According to PBE, tetragonal HfZrCO (P4/mmm) has an enthalpy of formation of -1.7 eV per atom. According to PBEsol, rhombohedral ZrSiC2 (R3m) has an enthalpy of formation of 0.0 eV per atom. At the PBE level, cubic AuGa2 (Fm-3m) shows an enthalpy of formation of -0.2 eV per atom. At the PBEsol level, trigonal NbVB (P3m1) shows an enthalpy of formation of -0.2 eV per atom. According to PBE, rhombohedral GaScAl2N4 (R-3m) (remark: doubtful: it includes the strain energy of another functional's geometry) has an enthalpy of formation of -1.2 eV per atom. At the PBEsol level, rhombohedral Cu3Ga2 (R-3m) shows an enthalpy of formation of 0.0 eV per atom. According to PBEsol, rhombohedral B4C3 (R-3m) has an enthalpy of formation of 0.2 eV per atom. At the PET-OMAD-S (machine-learned potential) level, monoclinic TlBiTeSe (C2/m) shows an enthalpy of formation of -0.3 eV per atom. According to PBEsol, cubic Mg4Ag4BiSb3 (P-43m) has an enthalpy of formation of -0.2 eV per atom. According to LDA, cubic ordered Mg0.75Hg0.25Se (P-43m) has an enthalpy of formation of -1.0 eV per atom. At the PBEsol level, Ti2AlC MAX phase (P63/mmc) shows an enthalpy of formation of -0.8 eV per atom. At the PET-OMAD-S (machine-learned potential) level, trigonal YAlN2 (P3m1) shows an enthalpy of formation of -1.3 eV per atom. At the MACE-MPA-0 (machine-learned potential) level, CaNiH3 (Pm-3m) shows an enthalpy of formation of -0.5 eV per atom. At the LAK level, Ti3AlC (Pm-3m) shows an enthalpy of formation of -0.6 eV per atom. At the AM05 level, cubic TaBe2 (Fd-3m) shows an enthalpy of formation of -0.2 eV per atom. According to LDA, hexagonal TiWVC (P63mc) has an enthalpy of formation of -0.2 eV per atom. At the r2SCAN level, rhombohedral AgAuSn (R3m) shows an enthalpy of formation of 0.1 eV per atom. According to PET-OMAD-S (machine-learned potential), D022 TaAl3 (I4/mmm) has an enthalpy of formation of -0.3 eV per atom. As measured, it has a formation enthalpy of -95.3 kJ/mol (298 K, Knudsen effusion mass spectrometry). At the r2SCAN level, cubic Mg2FeF6 (Fm-3m) shows an enthalpy of formation of -2.5 eV per atom. According to TPSS, geikielite (MgTiO3) (remark: doubtful: it includes the strain energy of another functional's geometry) has an enthalpy of formation of -3.0 eV per atom. Experiment gives MgTiO3 (R-3) a formation enthalpy of -1572.8 kJ/mol (geikelite, 298.15 K). According to r2SCAN, Sc2BC2 (I4/mmm) has an enthalpy of formation of -0.8 eV per atom. According to LAK, cubic YHg (Pm-3m) has an enthalpy of formation of -0.3 eV per atom. According to PBEsol, tetragonal Ag2AlGaTe4 (I-4) has an enthalpy of formation of -0.3 eV per atom. According to PBEsol, cubic W3Ni (Pm-3m) has an enthalpy of formation of 0.2 eV per atom.